At the r²SCAN with half a core hole level, an O atom (neighbours Ga at 1.88 Å (which has 4 O), Ga at 1.91 Å (5 O), Ga at 2.07 Å (5 O)) in non-crystalline In-Ga oxide of metal composition In:Ga = 1:5 (melt-quench model no. 3, without defects, 1 eV smearing, energy calibration from the experimental ZnO peak position) (remark: such values missed their lab check; a learned potential made the glass) shows an O K-edge onset energy (σ = 0.25 Mb) of 532.35 eV, a centre of gravity of the oxygen K-edge X-ray absorption spectrum over 528–548 eV of 538.95 eV, a photon energy of the 1st of 3 absorption maxima at the oxygen K edge of 534.9 eV, an O K-edge NEXAFS peak energy (2nd peak out of 3) of 539.9 eV and an O K-edge XAS peak energy E_peak (3rd of 3) of 544.8 eV.
According to PBEsol ΔSCF on r²SCAN geometries, Ge on Al's site next to Li on Al's site in wurtzite AlN in P63mc (charge -1, atom: N with 1 Ge at 1.82 Å, 2 Al at 1.85 Å and 1 Li at 2.06 Å, 1.8 Å from the defect) (remark: such values missed their lab check) has a N 1s binding energy shift with respect to the pristine bulk of -0.66 eV.
According to r2SCAN, an O atom (bonded to 4 In; 3.24 Å from the defect) at an O vacancy holding one H (charge +1; as H on metal; the missing O was bonded to 3 In and 1 Zn; nearest metals Zn at 2.0 Å, In at 2.1 Å, In at 2.2 Å, In at 2.8 Å and In at 3.5 Å) in non-crystalline In-Zn oxide of metal composition In:Zn = 2:1 (remark: not checked against measurements; a learned potential made the glass; without the cell's charged background, about 0.2 eV higher per unit of positive charge; with the core hole its sign may differ) has an initial-state O 1s core-level shift (CLS) from the mean O binding energy in the defect-free film of 0.27 eV and an O 1s binding energy shift in the initial-state approximation, relative to the same atom without the defect of 0.15 eV.
At the HSE06 level, an N vacancy near the interface of SiO2 on polar GaN surfaces (0.7 Å into the GaN from interface 2, the N face, (000-1), of GaN against SiO2, total charge +1, reaction: among the atoms of the N vacancy + H2, a step that breaks Ga-H and Si-H and forms Ga-H and Si-H) (remark: one path at one site in one model; a more direct path may be much lower; not checked against measurements) shows an activation energy of the forward reaction of 0.94 eV.
According to RPBE//rev-vdW-DF2, H2O* → OH* + H* on EtCp-precovered Ru(10-15) (1.8 EtCp/nm²) (in-plane cell area 1.69 nm²) (remark: the clean surface's cell may differ in width) has a change in apparent activation energy relative to the clean surface, both measured from the gas phase of 0.29 eV.
According to rev-vdW-DF2//r²SCAN+rVV10, the reaction Cr* + 3 F* + 3 SiCl4(g) → Cr vacancy + CrCl3(g) + 3 SiFCl3(g) at a top Cr atom (originally bonded to 5 F) on CrF3(01-12) at its fivefold site (surface area of 1.27 nm² per cell) (remark: r2SCAN+rVV10 missed its lab check on which materials etch; includes a rearrangement of the surface; its electronic state is in doubt) has a ΔE_rxn per atom removed (overall reaction) of 3.10 eV.
At the r²SCAN+rVV10 level, the reaction Ge-H* + Hf(NEtMe)4 → Ge-NEtMe* + HfH(NEtMe)3 (ligand's swap with surface hydrogen) on 2×1-reconstructed Ge(100) with each dimer atom terminated by one H (A = 1.28 nm² per surface cell) shows a change in the pre-reaction adsorption energy on including ZPE of 0.01 eV and a ZPE(separated products) − ZPE(separated reactants) of -0.01 eV.
According to PBE0-D3(BJ)/SMD//B3LYP-D4, the aqueous cleavage of the Si-N bond of Si(OPO(OH)2)(OH)2-NHSiH3 (a cluster model of nitride in phosphoric acid) by H3PO4 with H3O⁺ (3 additional explicit water molecules, 1 M preassociated etchant, associative pathway) (remark: this method missed its lab check; the change with temperature is unreliable; ωB97M-V's Si-N barriers are far below those from measured etch rates) has a log10(k_Eyring/s⁻¹) per bond at 80 °C with 1 mol/L pre-associated etchant of 8.7 and a log10(k_Eyring/s⁻¹) per bond at 160 °C with 1 mol/L pre-associated etchant of 8.5.
At the transition-state theory on HSE06-D3(BJ) on r²SCAN+rVV10 geometries level, a single H2S molecule on free-standing monolayer hexagonal BN with a ten-atom hole made of two fused rings, each of the 8 atoms at its rim capped by one H (side-asymmetric relaxed defect, upper side defined by convention) (remark: not checked against measurements; rough, by a factor of ten or more; no tunnelling) shows a log10(k/s⁻¹) for crossing the permeation barrier, per pore, from the gas at 1 bar and 25 °C of -2.0 and a log10(k/s⁻¹) for crossing the permeation barrier, per pore, from the gas at 1 bar and 400 °C of 2.3.
At the PBEsol on HSE06 geometries level, Ti on the Hf site complexed with In on the Hf site (Ti_Hf–In_Hf) in monoclinic HfO2 in P21/c (charge 0, spin 1/2, about C1 symmetry, nucleus: O with 3 Hf at 2.14 to 2.22 Å and 1 Ti at 2.27 Å, 2.85 Å from the atom with the most spin) (remark: a lower, rearranged state exists) shows an isotropic hyperfine parameter a for ¹⁷O of -1.02 MHz, an A_dip(¹⁷O) (A∥ = A_iso + 2A_dip) of -2.94 MHz, a ¹⁷O quadrupole coupling constant of -1.45 MHz and a spin density integrated over the atom's Voronoi cell of 0.017 electrons.
At the r²SCAN+rVV10 on rev-vdW-DF2 geometries level, an ordered monolayer of the amine C6H7N (R-NH2 → RNH2*, R = phenyl) on bare α-Al2O3(1-102) (2.74 molecules per nm², 2 per cell) (remark: not checked against measurements) shows a grafting energy per molecule from the vapour onto the ungrafted surface (favourable when negative) of -2.03 eV.
According to HSE06, Mn on the Al site (Mn_Al) in Al7BN8 in Cm (chemically ordered alloy, 4b site, 4 N neighbors, mean bond length 1.90 Å) has a distance between Mn and its nearest neighbor N in the +2 charge state of 1.70 Å, an off-centre displacement of the Mn atom at charge +2 of 0.15 Å, a distance between Mn and its nearest neighbor N in the +1 charge state of 1.76 Å, an off-centre displacement of the Mn atom at charge +1 of 0.13 Å, a distance between Mn and its nearest neighbor N in the 0 charge state of 1.94 Å and an off-centre displacement of the Mn atom at charge 0 of 0.10 Å.
According to PBE0-D3(BJ)/SMD//B3LYP-D4, the aqueous SiH2(GeH3)-GeH3 + HF reaction (Si–Ge cleavage, SiGe cluster model) (6 extra explicit H2O, [etchant] = 1 M, associative pathway) (remark: this method missed its lab check; rough, as its top isn't a saddle; ωB97M-V's barriers for Ge and SiGe are far above those from measured etch rates) has a Gibbs free energy barrier at 25 °C (largest rise from the reactants or any preceding minimum) of 98.3 kJ/mol and a log10 of the Eyring rate constant per bond (s⁻¹) at 25 °C and 1 M etchant of -4.4.
According to LC-ωPBE-D3(BJ)/SMD//B3LYP-D4, the aqueous reaction H3PO4 + AlCl2(SbH2)(H2O) → P(O)(OH)2(OAlCl2(H2O)) + SbH3 (undissociated molecules at 1 mol/L in pure water, no explicit solvent) (remark: checked against only a few measurements) has a ΔrG(25 °C) of -109.7 kJ/mol.
At the harmonic transition-state theory on rev-vdW-DF2 level, dissociation of adsorbed Si2H6 into SiH3SiH2* and H* on the Ru/Si-terminated (110) surface of CsCl-type RuSi at a Cl precoverage of 7.2 nm⁻² (in-plane cell area 0.97 nm²) (remark: this method missed its lab check on clean surfaces' barriers; the surface itself rearranges; the layer rearranges into a higher form than its reference, and a lower one may exist; any barrier to entering the layer is left out) shows a log10 of the probability of reaction per impinging gas molecule at 300 °C, provided the layer does not block it of 0.0.
At the rev-vdW-DF2 level, HfH(cyclo[CCHCHCHCH]) adsorbed on Hf/N-terminated HfN(100) (remark: this method missed its lab check) shows an E_f [reference phases: Hf(s), CH4(g), H2(g)] of 4.20 eV.
At the r²SCAN with semicore states level, an O atom (bonded to 3 In and 1 Zn at 2.10 to 2.20 Å) in amorphous In-Ga-Zn-O (In:Ga:Zn = 10:1:1) (melt-quench model no. 7, without defects) (remark: such values missed their lab check; a learned potential made the glass) shows a ¹⁷O QCC (C_Q) of 3.19 MHz.
According to PBEsol on rescaled r²SCAN geometries, an extra F atom in amorphous Ti42C17N41 (mean over cells, without zero-point energy) (remark: not checked against measurements; a site's energy may be too low, if the glass itself settled; a cell of the glass isn't fully settled; a most stable site has a host atom moved to another place, and a lower one may have been missed; the glass itself settled at a site, which makes this unsure; a learned potential made the glass) has a solution energy per atom at the most stable site relative to F2 gas of -4.30 eV.
According to r²SCAN+rVV10//rev-vdW-DF2, the decomposition of surface-bound N2O to surface-bound NO and N on Mo(110) with 2.7 coadsorbed CH2CHCH2 per nm² (in-plane cell area 1.12 nm²) (remark: not checked against measurements; an adsorbed state may be short-lived; it may split as it lands) has a ΔE_rxn (species adsorbed separately) of -1.93 eV.
According to r2SCAN, interstitial N in CoSi in P213 (most stable site, N next to 2 Si and 3 Co, N taken from N2 gas) (remark: not checked against measurements) has a solution energy without ZPE correction of 2.91 eV and a ZPE-corrected solution energy of 2.96 eV.
According to one-shot HSE06 on r²SCAN+rVV10 orbitals and geometries, an unsupported w-AlN(10-10) film (P6_3mc, 6 cation layers) (3×2 cell, bare, 1 Sc_Al per 92 Å² cell, dopants in the second cation layer) (remark: not checked against measurements; the k-mesh can miss a band edge) has an ionization energy (IE) on the side nearer the dopant atoms of 6.35 eV, a VBM depth below the far-side vacuum level of 6.46 eV, an electron affinity χ on the dopant side of 2.44 eV, an electron affinity of the far surface of 2.55 eV and a theoretical bandgap energy (counting any surface states) of 3.91 eV.
According to r2SCAN, O on the C site complexed with B on the Si site (O_C–B_Si) in 3C-SiC (3C polytype, charge +1, C3v symmetry, atom: the defect's O, with 3 Si as neighbours) has a highest local vibrational mode (LVM) frequency with only this atom allowed to move of 492 cm⁻¹, a middle principal Einstein frequency of the atom with the rest of the lattice held fixed of 489 cm⁻¹ and an Einstein-oscillator wavenumber ν̃_E for one atom vibrating along its axis of smallest force constant in an otherwise rigid lattice of 415 cm⁻¹.
At the transition-state theory on r²SCAN+rVV10 level, the reaction GaCl3(g) → GaCl2* + Cl* (dissociative adsorption; GaCl2 goes to the Sb atom and Cl to the In atom) at two bonded surface atoms (bare In and bare Sb) on InSb(110) clean surface (A = 1.80 nm² per surface cell) (remark: this method missed its lab check on barriers) shows a lg(k/s⁻¹), adsorbed state → TS, at 300 °C of 5.0, a lg(k/s⁻¹), adsorbed state → TS, at 400 °C of 6.2 and a lg(k/s⁻¹), adsorbed state → TS, at 500 °C of 7.0.
According to harmonic transition-state theory on rev-vdW-DF2, SiH3N(CH3)2* → N(CH3)2* + SiH3* on Si-terminated NbSi2(10-12) with 7.8 CH3 nm⁻² preadsorbed (in-plane cell area 1.53 nm²) (remark: this method missed its lab check on clean surfaces' barriers; the surface itself rearranges; the saddle has no imaginary mode on a rigid slab; the layer rearranges into a higher form than its reference, and a lower one may exist; may include a further rebuilding of the surface; may be too fast, as any rise to the separated fragments isn't counted) has a log10 kf(200 °C) in s⁻¹ of -5.6, a log10 kf(300 °C) in s⁻¹ of -3.0 and a log10 kf(400 °C) in s⁻¹ of -1.2.